DFT results

1. adsorbed CH₃ on Rh(111) with preadsorbed CO at 9.9 per nm², A = 1.01 nm²: rev-vdW-DF2 nearest surface Rh distance from adsorbate C 2.11 Å, longest C-H bond length in the adsorbate 1.10 Å